Mo(110), with half a layer of O in threefold hollows (2×1), surface Mo atom (bonded to 2 O and 10 Mo, and to C of the adsorbate; 1.0 Å below the adsorbate-free surface's top heavy atom) beside reacted Hf(MeCp)2Me(OMe) (split into C13H17HfO (on Mo and O) and CH3 (on Mo)), coverage 0.55 per nm² / PBEsol ΔSCF on r²SCAN+rVV10 geometries (remark: its lab check passed, but had no case like this; other products may be lower) / Mo 3d5/2 binding energy (referenced to the Fermi level, calibrated to one measured line) 228.34 eV / binding energy offset of the molybdenum 3d5/2 photoemission peak from the substrate's own peak 0.44 eV